compound, symmetry, case, theory, remark, highest optical phonon frequency at Γ [cm⁻¹]
C16H6Cl2N4, "P21/c, #14", at a pressure of 4 GPa, r2SCAN+D3(BJ), without LO-TO splitting, 3233